amorphous In-Zn oxide (In:Zn = 2:1), O atom (bonded to 4 In; 2.12 Å from the defect) at an O vacancy holding two H (charge +2; as one H on metal and a hydroxyl; the missing O was bonded to 3 In and 1 Zn; nearest metals In at 2.1 Å, In at 2.1 Å, In at 2.6 Å, Zn at 2.9 Å and In at 3.2 Å) by HSE06 on r2SCAN geometries (remark: such values missed their lab check; a learned potential made the glass) -> ¹⁷O quadrupolar coupling constant C_Q 3.16 MHz
bare (10-10) face of AlN, Si atom (bonded to 3 H and N, and to N of the surface) of intact adsorbed SiH3(NMe2), coverage 1.08 × 10¹⁴ cm⁻² by HSE06 ΔSCF on r2SCAN+rVV10 geometries (remark: not checked against measurements; at best metastable, as a reacted form is lower) -> core-level Si 2p3/2 binding-energy shift (relative to Si bonded to 3 H and N in gaseous SiH3(NMe2)) -0.52 eV
rupture of the Si–Si bond in SiH(OH)2-SiH3 (a cluster representing silicon) by hydrolysis in aqueous medium with NH3 as promoter, 3 additional explicit water molecules, 1 M etchant, associative mechanism by PBE0-D3(BJ)/SMD//B3LYP-D4 (remark: this method missed its lab check) -> G_rel of the reactant complex (RC) at 25 °C, with the infinitely separated reactants set to zero 4.2 kJ mol⁻¹, Gibbs free energy of the first intermediate (adduct) relative to the separated reactants at 25 °C 49.7 kJ mol⁻¹, relative free energy at 25 °C of the adduct formed as the second intermediate, with the sum of the isolated reactants set to zero 39.5 kJ mol⁻¹, ΔG_TS3 relative to the separated reactants, Si-Si cleavage, 25 °C 47.6 kJ mol⁻¹, free energy of the third intermediate, with the bond cleaved and a new group attached to the centre, with respect to the isolated reactants at 25 °C 14.3 kJ mol⁻¹, Gibbs free energy change at 25 °C from the separated reactants to transition state 4 (H-transfer step) 15.3 kJ mol⁻¹
cubic BN (F-43m), N PKA, primary knock-on atom with 4 bonds to B, initial kinetic energy 32.6 eV, directed along [0.75 0.4 1], 54° from head-on with a bonded neighbor, aimed 0.9 Å wide of the N atom 2.4 Å ahead, one 184-atom simulation at 0 K by RPBE on r2SCAN geometries (remark: not checked against measurements) -> trajectory's peak potential energy above that of the defect-free crystal 25.77 eV
CH3CH2OH* → CH3CH2O* + H* on Ir(111) precovered with 2.9 PF3/nm², A = 1.03 nm² by harmonic transition-state theory on rev-vdW-DF2 (remark: this method missed its lab check on clean surfaces' barriers; any barrier to entering the layer is left out) -> base-10 logarithm of the reaction probability per incident gas molecule at 300 °C, if not blocked by the layer -1.7
glassy GeSe2, reaction Ge-Se + H2S → Ge-SH + H-Se of one molecule with one Ge-Se bond, mean value for 3 representative bonds by rev-vdW-DF2 on r2SCAN+rVV10 geometries (remark: barely checked against measurements; a learned potential made the glass; probably about 0.2 eV too low, to judge by coupled cluster on molecules) -> activation barrier ΔE‡ referenced to the molecule's most stable precursor state at the bond 0.61 eV
intermediate of HF/H3O⁺-mediated Ti-O bond scission in Ti(OH)2F-OTi(OH)3, a cluster model of TiO2, in aqueous solution, 3 further explicit waters, etchant at 1 mol/L, its parts already together, a path on which the metal first binds the new group; at this point: with the bond whole and a new group other than water on the metal by B3LYP-D4/C-PCM -> Ti–O distance to the leaving group 1.875 Å
the reaction HCOOH* → COOH* + H* on Mo(110) precovered with 3.6 PF3 per nm², 1.12 nm² cell by optB88-vdW//rev-vdW-DF2 (remark: the same calculation in rev-vdW-DF2 missed its lab check on clean surfaces' barriers) -> ETS − EIS, with the adsorbed reactant as initial state 0.51 eV, reverse barrier referenced to the products adsorbed separately 0.88 eV, transition-state destabilisation relative to the clean surface, both energies referenced to the gas (positive = less stable) -0.15 eV